DFT results

Q: What does r²SCAN and r²SCAN+rVV10 give for Sb8Se3S9 (space group P-1)?
A: The maximum polar-mode LO frequency ω_LO is 336 cm-1.

Q: What does r²SCAN give for La2HfO5 (space group Cmcm)?
A: The maximum polar-mode LO frequency ω_LO is 719 cm-1.

Task: estimate the r²SCAN+U and HSE06 result for Ca2CrTaO6 (space group C2/m).
Answer: maximum polar-mode LO frequency ω_LO 807 cm-1

Task: estimate the r²SCAN result for YScGe2O7 (space group C2).
Answer: maximum polar-mode LO frequency ω_LO 945 cm-1

Task: estimate the r²SCAN+U and HSE06 result for orthorhombic FeAlO3.
Answer: maximum polar-mode LO frequency ω_LO 859 cm-1

Task: estimate the r²SCAN and HSE06 result for K2FeP2S6 (space group P21/c).
Answer: maximum polar-mode LO frequency ω_LO 641 cm-1

Q: What does r²SCAN give for post-titanite CaGe2O5?
A: The maximum polar-mode LO frequency ω_LO is 789 cm-1.

Task: estimate the r²SCAN result for In4GeS4 (space group Pa-3).
Answer: maximum polar-mode LO frequency ω_LO 330 cm-1

Q: What does r²SCAN give for Sr3P3N7 (space group P2/c)?
A: The maximum polar-mode LO frequency ω_LO is 1169 cm-1.

Task: estimate the r²SCAN and r²SCAN+rVV10 result for IrSbS4 (space group C2/m).
Answer: maximum polar-mode LO frequency ω_LO 365 cm-1

Q: What does r²SCAN and r²SCAN+rVV10 give for Ba3In2P4 (space group C2/c)?
A: The maximum polar-mode LO frequency ω_LO is 331 cm-1.

Q: What does r²SCAN give for Bi4MgO8 (space group P-1)?
A: The maximum polar-mode LO frequency ω_LO is 600 cm-1.

Task: estimate the r²SCAN result for Cu2ZnGeSe4 (space group I-4).
Answer: maximum polar-mode LO frequency ω_LO 265 cm-1

Task: estimate the r²SCAN result for Ca6N2Se3 (space group R-3c).
Answer: maximum polar-mode LO frequency ω_LO 555 cm-1

Q: What does r²SCAN give for LiDyS2 (space group R-3m)?
A: The maximum polar-mode LO frequency ω_LO is 359 cm-1.

Task: estimate the r²SCAN result for PrY3S6 (space group P21/m).
Answer: maximum polar-mode LO frequency ω_LO 362 cm-1

Task: estimate the r²SCAN result for Cu2HfTe2S (space group C2/m).
Answer: maximum polar-mode LO frequency ω_LO 307 cm-1

Task: estimate the r²SCAN result for Pb3Zr2TiO9 (space group Cm).
Answer: maximum polar-mode LO frequency ω_LO 777 cm-1

Q: What does r²SCAN and r²SCAN+rVV10 give for CdSnAsP (space group I212121)?
A: The maximum polar-mode LO frequency ω_LO is 336 cm-1.

Q: What does r²SCAN give for tetragonal scheelite BiVO4?
A: The maximum polar-mode LO frequency ω_LO is 887 cm-1.

Q: What does r²SCAN and r²SCAN+rVV10 give for 2H-MoSeS (space group P63mc)?
A: The maximum polar-mode LO frequency ω_LO is 442 cm-1.

Q: What does r²SCAN give for Sr2PdH4 (space group Pnma)?
A: The maximum polar-mode LO frequency ω_LO is 1479 cm-1.

Task: estimate the r²SCAN result for Na2Ta2(P2O7)3 (space group P63/m).
Answer: maximum polar-mode LO frequency ω_LO 1319 cm-1

Q: What does r²SCAN give for RhTaO4 (space group I41md)?
A: The maximum polar-mode LO frequency ω_LO is 819 cm-1.